{"formula": "C20H8S2", "sg": "P21/c", "case": "at 4.5 GPa", "xc": "PET-OMAD-S+D3(BJ) (machine-learned potential)", "remark": "without LO-TO splitting", "highest zone-center phonon [cm-1]": 3157}
{"formula": "Fe5Cu2Ni", "sg": "R-3m", "xc": "MACE-MPA-0 (machine-learned potential)", "remark": "without LO-TO splitting", "highest zone-center phonon [cm-1]": 219}
{"formula": "NaGaSi", "sg": "P4/nmm", "xc": "MACE-MPA-0 (machine-learned potential)", "remark": "without LO-TO splitting", "highest zone-center phonon [cm-1]": 250}
{"formula": "Ba4Sr6NiPd", "sg": "Pmmm", "xc": "MACE-MPA-0 (machine-learned potential)", "remark": "without LO-TO splitting", "highest zone-center phonon [cm-1]": 138}
{"formula": "VSnSe2Te2", "sg": "P2/m", "xc": "rVV10", "remark": "not the ground state; without LO-TO splitting", "highest zone-center phonon [cm-1]": 245}
{"formula": "Sc4SiSe3", "sg": "Cmmm", "xc": "PET-OMat-S (machine-learned potential)", "remark": "without LO-TO splitting", "highest zone-center phonon [cm-1]": 352}
{"formula": "CoMnF6", "sg": "R-3", "xc": "CHGNet 0.3.0 (machine-learned potential)", "remark": "without LO-TO splitting", "highest zone-center phonon [cm-1]": 476}
{"formula": "KTl3I4", "sg": "Cmmm", "xc": "DFT-r2SCAN", "remark": "without LO-TO splitting", "highest zone-center phonon [cm-1]": 108}